1. lanthanum platinum phosphide La3Pt3P2, (001) thin film, thickness ≈ 8 Å, indices referred to the ordered cell: HSE06 D(E) averaged from about 0.2 eV below to about 0.2 eV above E_F 0.440 states/eV per atom
2. ScAsS4 (I-4): WC average electron effective mass 0.94 m_e
3. V9Mo2 intermetallic (C2/m): PBEsol bulk modulus K 211 GPa
4. Ni2CuAl intermetallic (I-4m2), (100) face, 7.1-Å-thick slab: SevenNet-l3i5 (machine-learned potential) surface energy σ 2.06 J m⁻²
5. PbVAsO6 (11-20) surface (P312), 10.0-Å-thick slab: SevenNet-0 (machine-learned potential) surface energy σ 0.32 J m⁻²
6. cesium thallium chloride Cs2TlCl5 (I4mm), (100) face, 15.4-Å-thick slab: r2SCAN+SOC (remark: doubtful: it includes the strain energy of another functional's geometry) surface energy σ 0.11 J m⁻²
7. sodium ruthenium lead oxide NaRuPb2O6 (P2_1/c), (001) face, 4.0-Å-thick slab: PBEsol ionization potential (IP) 4.87 eV
8. zincblende ZnS (F-43m), Si on the S site (Si_S), on 1 of 16 sublattice sites: LDA (remark: doubtful: it includes the strain energy of another functional's geometry) substitution energy E_sub 5.07 eV
9. Hf3Te2 (I4/mmm), Cu substituting for Hf (13-fold site), 1 in 15: r2SCAN (remark: doubtful: it includes the strain energy of another functional's geometry) substitution energy E_sub 1.60 eV
10. zirconium titanium selenide ZrTi4Se10 (P-3m1), neutral vacant Ti site (Va_Ti) (site 1 of 2), periodic cell with 45 atoms: rVV10 D(E) averaged from about 0.4 eV below to about 0.4 eV above E_F 0.473 states/eV per atom
11. scandium molybdenum arsenide Sc6MoAs2 (P-62m): r2SCAN+SOC ΔH_f -0.77 eV per atom
12. calcium magnesium zinc selenide CaMgZn2Se4 (Amm2): WC maximum phonon frequency at Γ (simulation cell) 293.2 cm-1
13. titanium telluride Ti2Te3 (R-3), neutral vacant Ti site (Va_Ti) (6-fold site), 30-site supercell, μ_Te at the Te-rich limit: r2SCAN+SOC (remark: doubtful: it includes the strain energy of another functional's geometry) formation energy -0.55 eV
14. barium titanium oxide Ba2Ti5O9 (P4/mmm), La on the Ba site (La_Ba), on 1 of 4 sublattice sites: MS0 D(E) averaged from about 0.4 eV below to about 0.4 eV above E_F 0.291 states/eV per atom
15. barium lanthanum iron oxide BaLaFeO4 (I4mm), (100) face, 5.6-Å-thick slab: r2SCAN nearest-neighbor distance averaged over all atoms 2.100 Å, vertical distance between the film's topmost and bottommost nuclei 4.207 Å, shortest interatomic contact 1.895 Å
16. Heusler TiCu2Al, Sb on the Al site (Sb_Al), on 1 of 8 sublattice sites: HSE06 D(E) averaged from about 0.4 eV below to about 0.4 eV above E_F 0.344 states/eV per atom
17. Ba5Bi3 intermetallic (P6_3/mcm), K on the Ba site (K_Ba) (14-fold site), on 1 of 20 sublattice sites: r2SCAN+D3(BJ)-ATM D(E) averaged from about 0.4 eV below to about 0.4 eV above E_F 0.361 states/eV per atom
18. Al5P2Sb3 (I-4m2), neutral vacant Al site (Va_Al) (site 2 of 3), periodic cell with 50 atoms: r2SCAN net spin magnetisation per cell 1 μB, largest on-site spin moment 0.089 μB
19. mercury zinc sulfide HgZn3S4 (Pmn2_1): DD-r2SCANH calculated largest energy gap near the Fermi level 2.807 eV, calculated E_gap (HOMO-LUMO) 2.807 eV
20. barium silicide BaSi2 (P6/mmm), Fe on the Si site (Fe_Si), on 1 of 24 sublattice sites: r2SCAN substitution energy E_sub -0.11 eV
21. A15 V3Au, Bi on the vanadium site (Bi_V), on 1 of 24 sublattice sites: PBEsol D(E) averaged from about 0.4 eV below to about 0.4 eV above E_F 1.302 states/eV per atom
22. ruthenium palladium nickel germanide Ru3Pd2Ni3Ge8 (Pm), neutral Ru self-interstitial (Ru_i), 32-atom supercell, elemental reference states: LDA (remark: doubtful: it includes the strain energy of another functional's geometry) formation energy 2.23 eV
23. MoGe2 (Pnma): LDA D(E) averaged from about 0.4 eV below to about 0.4 eV above E_F 0.164 states/eV per atom
24. K2P3 (Fddd), Ba substituting for K (8-fold site), 1 in 16: LDA (remark: doubtful: it includes the strain energy of another functional's geometry) substitution energy E_sub -0.68 eV
25. Ga2Te2BrI (Cm), neutral vacant Br site (Va_Br), 36-atom supercell, elemental reference states: PBEsol+D3(BJ) (remark: doubtful: it includes the strain energy of another functional's geometry) formation energy 3.09 eV
26. TlMo2O2Cl7 (P-1): DD-RSH-CAM (remark: doubtful) calculated largest energy gap near the Fermi level 4.049 eV
27. Al2B2P3As (11-20) surface (P3m1), 3.5-Å-thick slab: HSE06 surface energy σ 0.35 J m⁻²
28. Ir2Co5 intermetallic (R-3m): PBEsol length of lattice vector a 2.585 Å, cell length c 42.75 Å
29. Hf2Nb2TiC5 (R3m), Ta substituting for Ti, 1 in 4: rMS-RPBEl (remark: doubtful: it includes the strain energy of another functional's geometry) substitution energy E_sub 0.30 eV
30. magnesium nickel oxide MgNi2O4 (Cmcm), neutral vacant Ni site (Va_Ni), periodic cell with 42 atoms: r2SCAN D(E) averaged from about 0.4 eV below to about 0.4 eV above E_F 0.222 states/eV per atom, net spin magnetisation per cell 8 μB, largest on-site spin moment 1.141 μB
31. NiGe (P4/nmm), Cu substituting for Ni, 1 in 16: PBEsol D(E) averaged from about 0.4 eV below to about 0.4 eV above E_F 0.377 states/eV per atom
32. cesium indium vanadium chloride CsInVCl6 (P312), (11-20) face, 13.0-Å-thick slab: PBEsol (remark: not the ground state) calculated band gap E_g 0.21 eV